Calculated properties

When trigonal Bi2NiO6 (#162) is calculated with r2SCAN+U, the bulk modulus is 127 GPa.
When hexagonal Al3Ba3Ga2 (#194) is calculated with DFT (r2SCAN), the bulk modulus is 39 GPa.
We ran r2SCAN+rVV10 on GaAlSb2 (P-4m2) and found that its bulk modulus is 57 GPa.
When monoclinic BaCu2Mg2 (#12) is calculated with DFT (r2SCAN), the bulk modulus is 34 GPa.
When tetragonal As2O2Sr2Zn3 (#139) is calculated with DFT (r2SCAN), the bulk modulus is 75 GPa.
When Sc3AlO6 (R-3) is calculated with DFT-PBEsol, the bulk modulus is 189 GPa.
We ran r2SCAN+rVV10 on Hf3Te2 (I4/mmm) and found that its bulk modulus is 56 GPa.
When rhombohedral F6SiSr (#166) is calculated with r2SCAN+rVV10, the bulk modulus is 78 GPa.
We ran DFT (r2SCAN) on WCo7 (P-6m2) and found that its bulk modulus is 231 GPa.
When Co3TeO6 (C2/c) is calculated with r2SCAN+U, the bulk modulus is 135 GPa.
When layered hexagonal MgMoN2 is calculated with DFT (r2SCAN), the bulk modulus is 264 GPa.
We ran DFT (r2SCAN) on tetragonal GaLiZr (#129) and found that its bulk modulus is 70 GPa.